DFT results

- TiZnPt10P2 (I4/mmm): DFT (PBEsol) electronic density of states near the Fermi level (within about 0.4 eV) 0.297 states/eV per atom
- Fe6Co2Pt3Ni (Amm2), +0.75% biaxial strain in the (100) plane: DFT (PBEsol) electronic density of states near the Fermi level (within about 0.4 eV) 1.028 states/eV per atom, spin polarization around the Fermi energy -30.17 %, largest single-site spin moment (m_max) 2.742 Bohr magnetons, average in-plane stress (tensile positive) 1.376 GPa
- FeInO₄ (P2₁/c, monoclinic), on the lattice of RuInO4: r2SCAN meta-GGA electronic density of states near the Fermi level (within about 0.4 eV) 0.210 states/eV per atom, spin polarization around the Fermi energy -9.34 %, largest single-site spin moment (m_max) 2.694 Bohr magnetons
- TiSiGe (P2/c), -1.5% biaxial strain in the (010) plane: DFT (PBEsol) electronic density of states near the Fermi level (within about 0.4 eV) 0.369 states/eV per atom, strain energy 6.754 meV per atom, average in-plane stress (tensile positive) -5.099 GPa
- 4Hb-TaSe2 (P63/mmc), +1.2% biaxial strain in the (10-10) plane: TM electronic density of states near the Fermi level (within about 0.4 eV) 0.552 states/eV per atom
- C42H24N16S2 (P-1): optB86b-vdW electronic density of states near the Fermi level (within about 0.4 eV) 0.067 states/eV per atom
- Ti₂TaNbNi₂Al₁₀ (I4/mmm, tetragonal): HISS electronic density of states near the Fermi level (within about 0.4 eV) 0.309 states/eV per atom, spin polarization around the Fermi energy -40.52 %, largest single-site spin moment (m_max) 1.385 Bohr magnetons
- TaNb₃S₈ (Imm2, orthorhombic), at 3 GPa: rev-vdW-DF2 electronic density of states near the Fermi level (within about 0.4 eV) 0.686 states/eV per atom
- Mg₃Au₂Hg₂Sb₄ (P3̄m1, trigonal): DFT-LDA (remark: doubtful: the average over energy may be far from the value at the Fermi level itself, and can even change the other way) electronic density of states near the Fermi level (within about 0.4 eV) 0.337 states/eV per atom
- Hf₅ZrSe₈ (P1, triclinic), -0.5% uniaxial strain along [001]: DFT (PBEsol) electronic density of states near the Fermi level (within about 0.4 eV) 0.478 states/eV per atom, strain energy 0.154 meV per atom, σ_uniaxial (tensile > 0) -0.545 GPa
- Hf₃TiC₂S₂ (P3̄m1, trigonal), +1.2% biaxial strain in the (0001) plane: r2SCAN meta-GGA (remark: doubtful: the average over energy may be far from the value at the Fermi level itself, and can even change the other way) electronic density of states near the Fermi level (within about 0.4 eV) 0.227 states/eV per atom
- PtSn₂Ta₂S₁₀ (P3̄m1, trigonal): rev-vdW-DF2 electronic density of states near the Fermi level (within about 0.4 eV) 0.250 states/eV per atom
- Pt₂Co₃Ni₂Al₇ (P2/m, monoclinic): vdW-DF2 electronic density of states near the Fermi level (within about 0.4 eV) 0.500 states/eV per atom, spin polarization around the Fermi energy -10.97 %, largest single-site spin moment (m_max) 0.721 Bohr magnetons
- Bi₂Ge₃S₃Te₃ (R3m, rhombohedral): DFT-LDA electronic density of states near the Fermi level (within about 0.4 eV) 0.270 states/eV per atom
- TiAg (Fd-3m): rev-vdW-DF2 electronic density of states near the Fermi level (within about 0.4 eV) 1.429 states/eV per atom, spin polarization around the Fermi energy 1.95 %, largest single-site spin moment (m_max) 0.892 Bohr magnetons
- FePd₂PtNi₄ (P2/m, monoclinic): r2SCAN meta-GGA electronic density of states near the Fermi level (within about 0.4 eV) 0.854 states/eV per atom, spin polarization around the Fermi energy -63.34 %, largest single-site spin moment (m_max) 3.404 Bohr magnetons, relative energy E_rel (reference: Pmmm ordering) 1.481 meV per atom
- Re₄Se₅Te₃ (P3m1, trigonal): rev-vdW-DF2 (remark: doubtful: it relaxed to a cell whose proportions differ from the given one's by over 8%) electronic density of states near the Fermi level (within about 0.4 eV) 0.851 states/eV per atom
- V₃As₂ (P4/m, tetragonal): r2SCAN meta-GGA (remark: doubtful) electronic density of states near the Fermi level (within about 0.4 eV) 0.544 states/eV per atom, spin polarization around the Fermi energy 17.50 %, largest single-site spin moment (m_max) 1.674 Bohr magnetons
- Ni₇Ag₄ (C2/m, monoclinic), on the lattice of Pt7Ag4: r2SCAN meta-GGA electronic density of states near the Fermi level (within about 0.4 eV) 1.039 states/eV per atom, spin polarization around the Fermi energy -68.47 %, largest single-site spin moment (m_max) 0.746 Bohr magnetons
- C₂₀H₂₀F₆O₄PS₁₂ (P1̄, triclinic), +0.75% uniaxial strain along [010]: r2SCAN+D3(BJ) electronic density of states near the Fermi level (within about 0.4 eV) 0.068 states/eV per atom
- Mn₅Ga₃ (I4/mcm, tetragonal): r2SCAN meta-GGA electronic density of states near the Fermi level (within about 0.4 eV) 0.444 states/eV per atom, spin polarization around the Fermi energy -46.49 %, largest single-site spin moment (m_max) 3.748 Bohr magnetons
- Mn₂Fe₄CoNi₅ (Pmm2, orthorhombic): r2SCAN meta-GGA electronic density of states near the Fermi level (within about 0.4 eV) 0.700 states/eV per atom, spin polarization around the Fermi energy -43.76 %, largest single-site spin moment (m_max) 3.427 Bohr magnetons
- Co₂RuNiCu₃ (Amm2, orthorhombic): vdW-DF2 electronic density of states near the Fermi level (within about 0.4 eV) 1.156 states/eV per atom, spin polarization around the Fermi energy -2.63 %, largest single-site spin moment (m_max) 1.213 Bohr magnetons
- W₆Cu₇ (R3̄m, rhombohedral): N12 electronic density of states near the Fermi level (within about 0.4 eV) 0.722 states/eV per atom
- CoGe₂ (cobalt digermanide) (Cmce, orthorhombic), -2% uniaxial strain along [100]: r2SCAN meta-GGA electronic density of states near the Fermi level (within about 0.4 eV) 0.393 states/eV per atom, strain energy 3.808 meV per atom, σ_uniaxial (tensile > 0) -4.180 GPa
- RhSn₂ (Cmce, orthorhombic): OFR2 (remark: doubtful: the average over energy may be far from the value at the Fermi level itself, and can even change the other way) electronic density of states near the Fermi level (within about 0.4 eV) 0.381 states/eV per atom
- ScCoBC (Pmc2₁, orthorhombic): HSE06 hybrid DFT electronic density of states near the Fermi level (within about 0.4 eV) 0.318 states/eV per atom
- MnCoSn (Cmcm, orthorhombic): r2SCAN meta-GGA electronic density of states near the Fermi level (within about 0.4 eV) 0.494 states/eV per atom, spin polarization around the Fermi energy -29.60 %, largest single-site spin moment (m_max) 3.817 Bohr magnetons
- Lu₅HfN₆ (C2/m, monoclinic), on the lattice of Sc5HfN6: DFT (PBEsol) electronic density of states near the Fermi level (within about 0.4 eV) 0.103 states/eV per atom
- Au7In2Ga2 (C2/m), -0.5% biaxial strain in the (001) plane: DFT (PBEsol) electronic density of states near the Fermi level (within about 0.4 eV) 0.289 states/eV per atom, strain energy 0.304 meV per atom, average in-plane stress (tensile positive) -0.478 GPa
- BaLuP2O8 (P-3m1), at 2 GPa: HSE06 hybrid DFT electronic density of states near the Fermi level (within about 0.4 eV) 0.635 states/eV per atom
- Ba₃Mn₂S₆ (I4/mmm, tetragonal), spins alternating (100) planes: DFT (PBEsol) electronic density of states near the Fermi level (within about 0.4 eV) 0.332 states/eV per atom, largest single-site spin moment (m_max) 3.465 Bohr magnetons, E − E_FM (FM-initialized reference) 33.99 meV per Mn atom